isolated iridium adatom on the (111) surface of gold subjected to 3% tensile biaxial strain; r2SCAN+rVV10 (remark: functionals disagree on its spin); nearest-neighbour distance to Au at the saddle point for the most facile hop 2.52 Å; transition-state height above the clean surface's topmost atom, for the lowest-barrier hop 1.58 Å; atoms-in-molecules (AIM) charge at the saddle point of the minimum-barrier hop 0.03 e; absolute Hirshfeld spin moment of the adatom at the saddle point of the easiest hop 1.39 μB